Calculated properties

We ran r2SCAN+rVV10 on Ba3NiAu (C2/m) and found that its zz component of the Ni electric-field-gradient tensor in its principal axis system is 1.56 ×10²¹ V/m², its EFG asymmetry parameter η at the Ni site is 0.17, its size of the Ni NMR quadrupolar coupling CQ is 6.10 MHz, its highest-frequency Ni NQR line is 3.07 MHz, its zz component of the Au electric-field-gradient tensor in its principal axis system is 8.05 ×10²¹ V/m² and its EFG asymmetry parameter η at the Au site is 0.24.
We ran DFT-HSE06 on KNa2HgF6 (R3) and found that its maximum absolute local magnetic moment on Hg (atomic-sphere integration) is 0.32 μB and its maximum absolute local magnetic moment on F (atomic-sphere integration) is 0.14 μB.
When a vacancy on the O sublattice (V_O) in cubic antiperovskite K3OI is calculated with r2SCAN+rVV10 with HSE06 band edges (remark: further charges may be stable), the (2+/+) defect level above the top of the valence band is 0.69 eV and the (+/0) defect level below the bottom of the conduction band is 0.21 eV.
When C15H8OCl4 (P1) is calculated with r2SCAN+rVV10 shifted to the HSE06 gap, the Abbe value is 7.4.
We ran r2SCAN+rVV10 on Pnma NiSi(001) on Ia-3 In2O3(100) (remark: this method failed a lab check: work of separation) and found that its work of interfacial separation is 2.14 J/m².
When a F self-interstitial (F_i) in YInF6 (Fm-3m) (under the most favorable growth conditions for the defect) is calculated with r2SCAN with HSE06 band edges, the defect formation energy E^f for a mid-gap Fermi level is 0.14 eV.
When Ni2NbSn (Fm-3m) is calculated with LAK, the ΔEf is -0.10 eV atom⁻¹.
We ran DFT-r2SCAN on epsilon-oxovanadium(V) phosphate (Cc) and found that its root-mean-square displacement of oxygen atoms along a at 298 K is 0.097 Å, its root-mean-square displacement of oxygen atoms along b at 298 K is 0.092 Å and its root-mean-square displacement of oxygen along the c axis at 298 K is 0.097 Å.
When Gd4CCl6 (Pbam) is calculated with DFT-r2SCAN, the Curie–Weiss θ is 261 K.
When a GaN/Al0.75In0.25N heterostructure, (0001) orientation, at the in-plane lattice constant of Mg0.0625Zn0.9375O is calculated with HSE06+SOC (remark: this method failed a lab check: barrier for holes), the valence band offset ΔEv (positive if lower in the second layer) is 0.387 eV.
We ran DFT-r2SCAN on La2Pt6SiB (I4mm) and found that its EFG asymmetry parameter η at the La site is 0.23 and its highest-frequency La NQR line is 1.66 MHz.
When electrons in Rb3Ta(O2)4 (rubidium tetraperoxotantalate) (I-42m) is calculated with HSE06+SOC, the peak relaxation-time-normalized power factor at room temperature is 11 ×10¹⁰ W/(m K² s), the peak relaxation-time-normalized power factor at 600 K is 25 ×10¹⁰ W/(m K² s) and the peak relaxation-time-normalized power factor at 900 K is 32 ×10¹⁰ W/(m K² s).